DFT results

aqueous cleavage of the Ga-N bond of Ga(OH)2(H2O)-NHGa(OH)2(H2O) (a cluster model of GaN) by NH2OH (by its O), 3 further explicit waters, etchant at 1 mol/L, a path on which the metal first binds the new group by ωB97M-V/SMD//B3LYP-D4 (remark: this method missed its lab check; includes the metal's uptake of water; the metal may hold too few waters; forms with a further bridge, which can be much lower, were left out) -> relative Gibbs energy of the pre-reactive complex (25 °C, separated reactants as zero) -13.4 kJ/mol, activation free energy from the separated reactants to the first transition state (Ga–O bond formation) at 25 °C 28.3 kJ/mol, G(intermediate) − G(separated reactants) at 25 °C (bond intact, new non-aqua ligand on the metal) -12.3 kJ/mol, ΔG of TS2 vs. separated reactants (Ga–N cleavage, 25 °C) 44.4 kJ/mol, ΔG of the product complex vs. separated reactants (25 °C) -26.8 kJ/mol
hydrogenated amorphous silicon carbonitride (SiCN:H) with 21% H (modelled as Si46N32C26H28), one H2 molecule by transition-state theory on rev-vdW-DF2 on r2SCAN+rVV10 geometries (remark: not checked against measurements; the glass is a bond-switching model; for the intact gas, which may also react with the glass; uncertain by an order of magnitude or more; a real film may be far more permeable) -> 5-cell median of log₁₀ permeability at 25 °C in the dilute limit, with permeability in mol·m/(m²·s·Pa) -30.8, 5-cell median of log₁₀ permeability at 200 °C in the dilute limit, with permeability in mol·m/(m²·s·Pa) -24.3, 5-cell median of log₁₀ permeability at 400 °C in the dilute limit, with permeability in mol·m/(m²·s·Pa) -21.0